Q: What does r2SCAN+rVV10 give for orthorhombic Ag2SeO4(011)/tetragonal GeO2(110)?
A: The work of separation is 1.00 J/m², the shortest distance across is 2.02 Å and the interface dipole is -1.64 eV.

Q: What does r2SCAN+rVV10 give for hexagonal VP(10-10)/thortveitite-type In2Si2O7(110) (remark: this method failed a lab check: work of separation)?
A: The work of separation is 1.05 J/m².